DFT results

The (010) facet of orthorhombic Ba2LaAlTe5 (Cmc2_1, #36) (terminated by LaTe over Te) was studied in r2SCAN+rVV10, where its outer atoms move out from slab middle (La) equals -0.24 Å and its outer atoms move out from slab middle (Te) equals 0.04 Å.